DFT results

Compound & Space group & Case & Method & Remark & Result \\
\hline
monoclinic HfGe$_{2}$O$_{6}$ & C2/c, #15 & negative charge carriers (e⁻) & HSE06 with spin–orbit coupling & - & maximum PF/τ at 300 K 3.1 ×10¹⁰ W/(m K² s); maximum PF/τ at 600 K 8.7 ×10¹⁰ W/(m K² s); maximum PF/τ at 900 K 16 ×10¹⁰ W/(m K² s) \\
monoclinic MgSeO$_{3}$·2H$_{2}$O & P2$_{1}$/c, #14 & negative charge carriers (e⁻) & HSE06 with spin–orbit coupling & - & maximum PF/τ at 300 K 7.1 ×10¹⁰ W/(m K² s); maximum PF/τ at 600 K 16 ×10¹⁰ W/(m K² s); maximum PF/τ at 900 K 19 ×10¹⁰ W/(m K² s) \\
InI & Cmcm & - & r2SCAN+rVV10 & without LO-TO splitting & highest Γ-point phonon frequency 89 1/cm \\
filled skutterudite ThOs$_{4}$As$_{12}$ & - & negative charge carriers (e⁻) & HSE06 with spin–orbit coupling & - & thermopower S with 1e+18 carriers/cm³ at 300 K -637 μV/K; thermopower S with 1e+19 carriers/cm³ at 300 K -440 μV/K; thermopower S with 1e+20 carriers/cm³ at 300 K -246 μV/K; thermopower S with 1e+21 carriers/cm³ at 300 K -86 μV/K \\